First-principles data

- Bi3GaTa11NbO36 (P1), (101) surface: r²SCAN surface energy 0.9 J/m²
- tetragonal Li$_2$O (P4$_2$/mnm), (110) surface plane: r²SCAN surface energy 0.8 J/m²
- Hf2TiO6 (P42/mnm): r²SCAN volume 12 Å³ per atom
- orthorhombic Pd$_{33}$Se$_4$ (Amm2): r2SCAN+rVV10 energy of formation -0.1 eV per atom
- monoclinic Li$_9$N$_{20}$W$_{11}$ (C2/m): r²SCAN shear modulus 135 GPa, Young's modulus 333 GPa
- tetragonal SSc$_5$Se$_4$ (I4/m): r²SCAN density 4.78 g/cm³, energy above competing phases 36 meV/atom, cohesive energy 5.19 eV/atom, states at Fermi level 0.38 per eV per atom
- orthorhombic Cu$_4$In$_5$Ti (Cmmm): r²SCAN net moment 0.0 μB per atom
- orthorhombic Co$_4$GeMn$_4$Ni$_4$Si$_3$ (Cmmm): r²SCAN shear modulus 96 GPa, Young's modulus 247 GPa
- Sr2MnTiO6 (Fm-3m): r2SCAN+rVV10 density 5.50 g/cm³, energy above competing phases -5 meV/atom, cohesive energy 6.06 eV/atom
- chalcopyrite GeN$_2$Zn: r²SCAN electronic permittivity by r2SCAN 5.66
- hexagonal OZn (P6$_3$), La$_{\mathrm{Zn}}$: a hydrogen-like model (on r2SCAN's band mass) (remark: a hydrogen-like estimate) La's donor level below the conduction-band bottom, by HSE06 0.04 eV, defect's deepest level by HSE06, from the nearer band edge 0.04 eV
- V7Mn6Fe2 (I4/mmm), (116) surface: r²SCAN surface energy 2.6 J/m²